DFT results

Task: estimate the rev-vdW-DF2 result for the reaction Mo((CH3)3CN)(N(CH3)2)* → Mo((CH3)3CN)* + N(CH3)2* on Mo(110) (remark: this method missed its lab check).
Answer: ETS − EIS, with the adsorbed reactant as initial state 0.71 eV

Task: estimate the RPBE//rev-vdW-DF2 result for the elementary step cyclo[CCCH₂CH₂CCCH₂CH]* → cyclo[CCCH₂CH₂CCCHCH]* + H* on the Ru(0001) surface.
Answer: ETS − EIS, with the adsorbed reactant as initial state 0.79 eV

Q: What does optB88-vdW//rev-vdW-DF2 give for the reaction Ti(C6H6)2* → Ti(cyclo[CCHCHCHCHCH])(C6H6)* + H* on Si-terminated C54-TiSi2(111) (remark: the same calculation in rev-vdW-DF2 missed its lab check)?
A: The ETS − EIS, with the adsorbed reactant as initial state is 0.70 eV and the transition-state energy relative to the gas-phase reactant is -0.46 eV.

Q: What does RPBE//rev-vdW-DF2 give for the reaction Rh(CH3C(O)CHC(CH2)O)(acac)2* → Rh(acac)2* + CH3C(O)CHC(CH2)O* on Rh(211) (acac: acetylacetonate)?
A: The ETS − EIS, with the adsorbed reactant as initial state is 0.36 eV.